formula & system & theory & remark & heaped or upright minus flat-lying energy difference [eV] \\
\hline
a 4-atom Au cluster on bare RuO2(110) & unreacted with the surface & DFT-PBEsol & the same calculation in r2SCAN+rVV10 missed its lab check; the slab's magnetism may be an artefact & 0.28 \\
Sb_5/F-TiN(111) (full F layer on the next N sites) & unreacted with the surface & DFT-PBEsol & the same calculation in r2SCAN+rVV10 missed its lab check; an idealized termination & -0.98 \\